## TiCuAl2 (space group R-3m, rhombohedral), Ni dopant on a Cu site (next to 6 Cu and 6 Ti), sublattice concentration 1/8
PET-OMat-S (machine-learned potential) results
substitution energy E_sub: -0.32 eV

## La2Ni2Sn (space group P4/mbm, tetragonal), (100) facet, 3.7 Å thick film
DFT-PBEsol results
surface energy per unit area: 1.17 J/m^2

## Ag2AuGaF6 (space group C2/m, monoclinic), neutral F vacancy defect (2-fold site), 30-atom simulation cell, with respect to the elemental phases
SOGGA results
remark: doubtful: it includes the strain energy of another functional's geometry
formation energy E_f: 3.71 eV

## ZrS2Br2 (space group P-1, triclinic)
r²SCAN+D3(BJ)-ATM results
atomic volume: 26.6 Å3/atom

## Nb7Ru (space group I4/mmm, tetragonal), (100) facet, 11.4 Å thick film
DFT-r2SCAN results
remark: doubtful
mean density of states in a window of roughly ±0.2 eV centred on E_F: 0.827 states/eV per atom

## Ga6P3AsSb2 (space group P3m1), Ge substituting for Sb (site 2 of 2), 1 in 6
DFT-PBEsol results
remark: doubtful
total spin magnetic moment of the cell: 0.241 Bohr magnetons
largest local magnetic moment (spin contribution): 0.032 Bohr magnetons

## Sc14HfTi (space group Amm2)
HISS results
mean density of states in a window of roughly ±0.4 eV centred on E_F: 1.193 states/eV per atom

## ordered Cd0.8Hg0.2O (space group I4/m, tetragonal)
SevenNet-0 (machine-learned potential) results
lowest zone-center optical phonon frequency (negative if imaginary): 74.04 cm-1

## ordered Cs1.5Li1.5As (space group R-3m, rhombohedral), Sn dopant on an As site, sublattice concentration 1/8
SevenNet-l3i5 (machine-learned potential) results
substitution energy E_sub: 1.54 eV

## Si (silicon) (space group P2_1/m, monoclinic), (110) facet, 9.7 Å slab, dangling bonds saturated with H
DFT-HSE06 results
nucleus-to-nucleus film thickness excluding hydrogen atoms: 7.665 angstrom
smallest separation between two non-hydrogen atoms: 2.296 angstrom

## ordered SrSe0.25Te0.75 (space group Cmmm, orthorhombic)
DFT-PBEsol results
remark: doubtful
effective mass of electrons: 0.34 m_0

## YLuO3 (space group R-3, rhombohedral), Sc dopant on an Y site, sublattice concentration 1/6
DFT-r2SCAN results
lattice parameter a: 5.670 angstrom
c: 14.88 angstrom
average distance from the impurity site to the 6 nearest atoms: 2.166 angstrom
relative variation of the volume per atom: -1.840 %